loss of one H atom from adsorbed HCOOH to the Cu(111) surface, leaving COOH* and H* / RPBE//rev-vdW-DF2 (remark: not checked against measurements) / reaction energy (each species adsorbed separately): 0.58 eV
bare ruthenium(0001), reaction Ru(tmm)(CO)3 → C7H5O3Ru* + H* (by C-H scission; Ru(tmm)(CO)3 = tricarbonyl(trimethylenemethane)ruthenium) at a full inhibitor layer of HCOOH (bound by HCOOH → CHO2* + ½ H2; 7.6 per nm²), simulation cell cross-section 1.57 nm² / optB88-vdW//r²SCAN+rVV10 (remark: not checked against measurements; the inhibitors move aside, over an unknown barrier) / reaction energy (from the separated reactants to the adsorbed products): 2.30 eV
reaction SiOC(CH3)(CHC(CH3)(O))* → acac* + Si* on Ni/Si-terminated NiSi(111), acac: acetylacetonate / RPBE//rev-vdW-DF2 (remark: not checked against measurements; the surface itself rearranges) / reaction energy (each species adsorbed separately): -0.32 eV
SiN:H (amorphous, H content 20 at.%, model Si44N62H26), reaction Si-H + H2 → Si-H + H2 of one molecule with one Si-H bond, at one 1.47 Å Si–H bond selected for a low product energy, attacked Si coordinated by 1 H and 3 N, leaving H by 1 Si / r²SCAN on r²SCAN+rVV10 geometries (remark: the same calculation in r2SCAN+rVV10 missed its lab check on reaction energies; the glass is a bond-switching model; an exchange, so it measures only a rearrangement of the glass) / reaction energy (from the free gas and the empty glass, with the by-product removed to the gas, negative if favourable): 0.00 eV
the reaction TiCpCl2* → TiCl2* + (Cp)* on Al-terminated Al3Ti(110) / r²SCAN+rVV10//rev-vdW-DF2 (remark: this method puts whole depositions too far uphill; may include the slab's own magnetism) / reaction energy (each species adsorbed separately): 0.93 eV
elementary step CHCHCHCHCC* + * → CCHCHCHCC* + H* on tetragonal WSi2(112) with Si termination / RPBE//rev-vdW-DF2 (remark: not checked against measurements; the surface itself rearranges) / reaction energy (each species adsorbed separately): 0.03 eV
bare TiN(100) slab, reaction RuO4 → RuO3* + O* at a full inhibitor layer of butylamine (bound by BuNH2 → C4H10N* + ½ H2; 5.6 per nm²), simulation cell cross-section 1.78 nm² / optB88-vdW//r²SCAN+rVV10 (remark: not checked against measurements; other bonds change too; the inhibitors move aside, over an unknown barrier) / reaction energy (from the separated reactants to the adsorbed products): -4.81 eV
amorphous Al2O3 surface bearing 7.2 OH groups per nm², reaction [C6H6N]* + MoOCl4 → Cl* + [C6H6N]MoOCl3 at a full inhibitor layer of aniline (bound by aniline + OH* → C6H6N* + H2O; 4.5 per nm²), simulation cell cross-section 1.11 nm² / r²SCAN+rVV10 (remark: not checked against measurements; one patch of a glass that a learned potential made; the slab has a lower form) / reaction energy (from the separated reactants to the separated products): -0.42 eV
amorphous Si3N4 with 4.3 NH2 and 4.3 NH per nm², reaction N-H* + SiH4 → N-SiH3* + H2, 1.16 nm² cell / ωB97M-V//r²SCAN+rVV10 with a CCSD(T) cluster correction (remark: not checked against measurements; its edge-sharing tetrahedra may be unusually reactive; one patch of a glass that a learned potential made; the slab has a lower form) / reaction energy (from the separated reactants to the adsorbed products): -0.73 eV / reaction energy (from the separated reactants to the separated products): -0.63 eV / desorption energy of the gaseous product: 0.10 eV
surface reaction TaH(CH3)3Cl* + H* → Ta(CH3)3Cl* + H2* on the Al-terminated Al3Ta(110) surface / RPBE//rev-vdW-DF2 (remark: this method puts whole depositions too far uphill) / reaction energy (each species adsorbed separately): -0.14 eV
the reaction AlClF* → AlCl* + F* on Al/Ir-terminated IrAl(110) / r²SCAN+rVV10//rev-vdW-DF2 (remark: this method puts whole depositions too far uphill) / reaction energy (each species adsorbed separately): 0.92 eV
CN_ads → C_ads + N_ads on Rh(111) (N precoverage 6.0 nm⁻²), cell cross-section 1.01 nm^2 / optB88-vdW//rev-vdW-DF2 (remark: not checked against measurements; the layer rearranges into a lower form than its reference; the layer has a lower arrangement that the search missed) / reaction energy (each species adsorbed separately): 0.78 eV